Computed values

diamond cubic silicon, Bi_{Si}-C_{i}, charge +1, Cs symmetry, local vibrational mode: the 2nd highest of 3, mainly a stretch of Si-C by RPBE at r2SCAN's lattice -> harmonic wavenumber (64-site cell, one k-point) 914 cm-1
α-cristobalite SiO2(101) surface with 4.9 single silanol groups per nm², band of the O-H stretch of weakly hydrogen-bonded OH bonded to Si (the higher in wavenumber of 2 such; one mode per cell) at the reacting site before the step Hf-O-H* + ZrCl4 → Hf-O-ZrCl3* + HCl (earlier: HfCl4 binds at O-H and loses Cl as HCl, then H2O replaces the grafted group's Cl with OH, releasing HCl (three times)), simulation cell of 1.6 nm² by rev-vdW-DF2 (remark: such values missed their lab check in r2SCAN+rVV10) -> harmonic wavenumber 3607 cm-1